Calculated properties

At the r²SCAN level, monoclinic RbTaO3 (C2/m, #12) shows an E_form of -2.9 eV atom⁻¹.